Simulation summary

rev-vdW-DF2//r2SCAN+rVV10 gives the reaction As4(g) → As4* (adsorption of a growth species) on clean GaAs(111)A-2×2 (1.66 nm² cell) (remark: not checked against measurements) an adsorption energy (negative if bound) of -0.59 eV.